Simulation summary

## bare Ru(0001) surface, reaction [I]* + Hf(NMe2)4 → NMe2* + [I]Hf(NMe2)3* (Hf(NMe2)4 = tetrakis(dimethylamido)hafnium) at a full inhibitor layer of iodoethane (bound by EtI → C2H4* + I* + ½ H2; 2.5 per nm²), less one molecule per cell,, 1.57 nm² supercell
r²SCAN+rVV10 results
atoms-in-molecules (AIM) charge of the reacting Ru atom at the transition state: 0.21 e
atoms-in-molecules (AIM) charge of the reacting I atom at the transition state: -0.26 e
atoms-in-molecules (AIM) charge of the reacting Hf atom at the transition state: 2.24 e
atoms-in-molecules (AIM) charge of the reacting N atom at the transition state: -1.09 e

## low-density a-InGaZnO4 (ρ = 5.24 g/cm³), O atom (bonded to 1 In and 3 Zn at 1.92 to 2.17 Å), undefected host, quenched structure no. 5
LAK on r²SCAN geometries results
remark: such values missed their lab check; a learned potential made the glass
¹⁷O quadrupole coupling constant (C_Q): -1.95 MHz

## elementary step CCCC* → 2C2* on the Ir(211) surface
optB88-vdW//rev-vdW-DF2 results
remark: not checked against measurements
energy change of the surface reaction, each species adsorbed on its own: -1.00 eV

## non-crystalline HfO2 with 6.7 F atoms per square nanometre, reaction Hf* + 4 F* + 2 CO(g) → Hf vacancy + HfF4(CO)2(g) at a top Hf atom (originally bonded to 5 F and 1 O), 1.19 nm² surface cell
RPBE//r²SCAN+rVV10 results
remark: not checked against measurements; one patch of a glass that a learned potential made; the surface is metastable, as it has a lower form
overall ΔE per removed atom: 1.37 eV

## alpha-quartz silica (P3_221), phosphorus incorporated on the silicon sublattice, total magnetic moment 1 μB for q = 0 and 0 μB for q = -1, metastable configuration at q = 0
DD-r²SCAN + one-dimensional multiphonon theory with HSE06 coupling results
remark: one charge is never the lowest (negative U); one vibration describes it poorly; such values missed their lab check badly, and real capture can be far faster
direct non-radiative multiphonon capture cross-section for electrons at 300 K, defect initially in charge state 0: 1.5e-15 cm²

## [Co(C5H10NO2S)(H2O)3]+ in aqueous media, octahedral, quartet, ligand bound by 1 amine N, 1 carboxyl O and 1 thioether S; ligand, in any protonation state: L-methioninate
B3LYP-D4/C-PCM with 12 explicit outer waters results
avg. d(Co–O_carboxyl): 2.114 Å
mean length of the Co–N bonds to the ligand's amine donors: 2.137 Å
mean bond length from Co to the ligand's thioether S: 2.553 Å
mean cobalt–oxygen distance for inner-sphere water ligands: 2.130 Å
number of hydrogen bonds donated to outer-sphere water molecules: 6
H-bond count with outer waters (solute as acceptor): 5

## silicon-I, arsenic interstitial, charge 0, spin 1/2, about Cs symmetry, nucleus: Si with 4 Si at 2.31 to 2.36 Å, 3.77 Å from the atom with the most spin, mean of 2 alike
HSE06 results
remark: the isotropic part lacks core polarization
smallest-magnitude principal value of the ²⁹Si hyperfine tensor: -34.2 MHz
median-magnitude eigenvalue of A(²⁹Si): -34.6 MHz
²⁹Si HF tensor principal value Aii (largest in magnitude): -40.5 MHz

## a-Al2O3 with a surface OH coverage of 7.2 per nm², reaction BuCCH → C6H9* + H* (by C-H scission; BuCCH = 1-hexyne), 1.11 nm² supercell
ωB97M-V//r²SCAN+rVV10 results
remark: not checked against measurements; one patch of a glass that a learned potential made; the slab has a lower form
reaction energy to the adsorbed products, relative to the separated reactants: -0.26 eV

## SiH2Cl(ads) → SiH2(ads) + Cl(ads) on Si-terminated C54-phase TiSi2(111)
RPBE//rev-vdW-DF2 results
remark: not checked against measurements
energy change of the surface reaction, each species adsorbed on its own: 0.04 eV

## Al(C2H5)Cp adsorbed on Al/Ni-terminated NiAl(110)
rev-vdW-DF2 results
net QTAIM charge on the adsorbate: 0.43 e
Δφ on adsorption at 0.94 nm² per adsorbate: -0.49 eV
largest harmonic frequency of the adsorbed species: 3128 cm⁻¹

## O-precovered Mo(110) (10.7 O per nm²) with adsorbed HF, surface cell area 1.12 nm²
rev-vdW-DF2 results
remark: the layer has a lower arrangement that the search missed
minimum adsorbate–surface F–Mo distance: 2.43 Å
fluorine–hydrogen bond length in the adsorbate: 0.98 Å

## fcc Rh(100) dosed at random with O to 7.8 atoms/nm² and then annealed, averaged over 2 independent structures, in-plane cell area 116 Å²
PBEsol + Boltzmann transport results
remark: the same calculation in r2SCAN missed its lab check
degree of diffuse electron scattering, 1 - p (0 when purely specular): 0.941
resistivity size-effect coefficient per surface, Δρ × t, thick-film limit: 6.31 μΩ cm nm